Simulation summary

HSE06 predicts that a missing Si atom (VSi) in Ag<sub>2</sub>S<sub>4</sub>SiZn (Pmn2<sub>1</sub>) has a transition level ε(2+/+) measured from the VBM of 0.63 eV, a transition level ε(2+/+) measured down from the CBM of 1.91 eV, a transition level ε(-/2-) measured from the VBM of 1.29 eV and a transition level ε(-/2-) measured down from the CBM of 1.25 eV.

r2SCAN predicts that AlC<sub>3</sub>Ta<sub>4</sub> (P6<sub>3</sub>/mmc) has a calculated band gap in the presence of spin-orbit coupling of 0.00 eV. When AlC3Ta4 (P63/mmc) is measured, the band gap is 0 eV (β, metallic, no gap).

HSE06 gives a random alloy of Gd0.375Sc0.625AlO3 (Pnma) a calculated band-gap energy of 6.48 eV.

r2SCAN predicts that C on O's site next to Sc on Zr's site in monoclinic ZrO2 (P21/c) (remark: C_O–Sc_Zr(+3) has rearranged away from the named sites) has a metastable transition level ε(4+/3+) measured from the VBM of 0.94 eV and a metastable transition level ε(3+/2+) measured from the VBM of 2.37 eV.

r2SCAN predicts that the (10-10) surface of Ti2GaN (P63/mmc) (ending in Ti2Ga over Ti2Ga and, on the other side, ending in 2 N over Ti2Ga) has an average surface energy of 2.37 J/m^2 and a mean tensile surface stress τ (in-plane average) of 0.3 N/m.

r2SCAN gives the (301) Co<sub>5</sub>Ni<sub>4</sub> surface (I4/mmm) (terminated by Co<sub>5</sub>Ni<sub>4</sub> over Co<sub>5</sub>Ni<sub>4</sub>) a vacuum work function of 4.97 eV.

r2SCAN with HSE06 band edges gives H at an interstitial site (H<sub>i</sub>) in Cd<sub>3</sub>O<sub>5</sub>Si (P4/nmm) (in the growth regime where the defect forms most readily) a midgap formation energy of -0.80 eV.

HSE06 predicts that C on N's site next to C on N's site in wurtzite AlN (P63mc) has a complex binding energy for C<sub>N</sub><sup>+</sup> + C<sub>N</sub><sup>+</sup> ⇌ (C<sub>N</sub>-C<sub>N</sub>)<sup>2+</sup> (positive means attraction) of 2.09 eV, a complex binding energy for C<sub>N</sub><sup>0</sup> + C<sub>N</sub><sup>0</sup> ⇌ (C<sub>N</sub>-C<sub>N</sub>)<sup>0</sup> (positive means attraction) of 0.60 eV, a complex binding energy for C<sub>N</sub><sup>-</sup> + C<sub>N</sub><sup>0</sup> ⇌ (C<sub>N</sub>-C<sub>N</sub>)<sup>-</sup> (positive means attraction) of 0.50 eV and a complex binding energy for C<sub>N</sub><sup>-</sup> + C<sub>N</sub><sup>-</sup> ⇌ (C<sub>N</sub>-C<sub>N</sub>)<sup>2-</sup> (positive means attraction) of -0.57 eV.

r2SCAN+U predicts that a random alloy of V0.25Ir0.75O2 (P42/mnm) has an average magnitude of the local Ir spin moment (atomic spheres) of 0.08 μ_B and an average magnitude of the local V spin moment (atomic spheres) of 1.00 μ_B.

r2SCAN with HSE06 band edges predicts that a missing Bi atom (VBi) in BiCu<sub>2</sub>LaO<sub>2</sub>Se<sub>2</sub> (P4mm) (in the growth regime where the defect forms most readily) has a formation energy E<sub>f</sub> of the defect with charge 0 for a Fermi level at the top of the valence band of 2.66 eV, a formation energy E<sub>f</sub> of the defect with charge -1 for a Fermi level at the top of the valence band of 2.67 eV, a formation energy E<sub>f</sub> of the defect with charge -2 for a Fermi level at the top of the valence band of 2.71 eV and a formation energy E<sub>f</sub> of the defect with charge -3 for a Fermi level at the top of the valence band of 2.80 eV.

RPA+ on r2SCAN's orbitals predicts that diffusion of interstitial Mn in O<sub>2</sub>Ti (rutile, 3+ charge state, unpaired electrons: 4) (remark: this method missed its lab check) has a diffusion barrier along [0 0 1] of 0.54 eV.

r2SCAN predicts that the (100) La<sub>2</sub>NiRhZn<sub>4</sub> surface (Amm2) (terminated by a half layer of Zn over LaNi and, on the other side, terminated by a half layer of Zn over Zn and LaRh) has an average surface energy of 1.23 J/m^2 and a mean tensile surface stress τ (in-plane average) of 0.7 N/m.